compound; space group; system; theory; remark; Marcus barrier for hole capture in charge state 0 [eV]
β-Ga2O3; #12; pair made of a missing oxygen atom and sulfur incorporated on the oxygen sublattice (v_O–S_O), O sites with 3 Ga ligands, mean bond length 1.91 Å, and 3 Ga ligands, mean bond length 1.87 Å, net spin moment 1 μB when the charge is +1 and 0 μB when it is 0, metastable geometry at charge +1; HISS; "one charge is never the lowest (negative U); the host also self-traps holes; such barriers missed their lab check, and real ones can be far lower"; 0.33